First-principles data

Task: estimate the Boltzmann transport in two models of scattering (r²SCAN's bands fitted to HSE06's, with spin-orbit coupling) result for LaScPd2Bi2 [R3m] (temperature: 300, bands: hse06, doping: 20).
Answer: two-signed Seebeck coefficient at 300 K -76 μV/K

Q: What does Boltzmann transport in two models of scattering (r²SCAN's bands fitted to HSE06's, with spin-orbit coupling) give for La2BiO2 [Ibam] (temperature: 300, bands: hse06, doping: 20)?
A: The two-signed Seebeck coefficient at 300 K is 0.0 μV/K.

Q: What does Boltzmann transport in two models of scattering (r²SCAN's bands fitted to HSE06's, with spin-orbit coupling) give for ZrMoTeSeS2 [P-3m1] (temperature: 300, bands: hse06, doping: 20)?
A: The two-signed Seebeck coefficient at 300 K is 43 μV/K.